Computed values

low-temperature CrI3 was studied in r²SCAN+rVV10, where its lowest optical phonon at the zone centre (negative if imaginary) equals 55.21 cm⁻¹.
In3PSb2 in I-4m2 was studied in r2SCAN meta-GGA, where its lowest optical phonon at the zone centre (negative if imaginary) equals 39.88 cm⁻¹.
Within PET-OMat-S (machine-learned potential), Ni3MgO4 in #223 is found to have a lowest optical phonon at the zone centre (negative if imaginary) of -264.6 cm⁻¹.
Within optB86b-vdW, WS2 in #194 is found to have a lowest optical phonon at the zone centre (negative if imaginary) of 26.21 cm⁻¹.